DFT results

zinc-blende GaP (F-43m), Si on Ga's site next to a vacancy of P, charge -1, spin 1/2, about C1 symmetry, nucleus: P with 4 Ga at 2.35 to 2.40 Å, 2.4 Å from the atom with the most spin, mean of 2 alike by HSE06 (remark: a lower, rearranged state exists; the isotropic part lacks core polarization) => A_iso(³¹P) 100 MHz, axial hyperfine parameter b of phosphorus-31 (with A∥ = a + 2b) 12.0 MHz
indium phosphide (InP), Ga_P defect, charge 0, spin 1, about C3v symmetry, nucleus: P with 4 In at 2.56 to 2.57 Å, 4.18 Å from the atom with the most spin, mean of 6 alike by DD-PBE0 on HSE06 geometries (remark: the ground state is unsure; the isotropic part lacks core polarization) => A_iso(³¹P) 32.4 MHz, axial hyperfine parameter b of phosphorus-31 (with A∥ = a + 2b) 12.5 MHz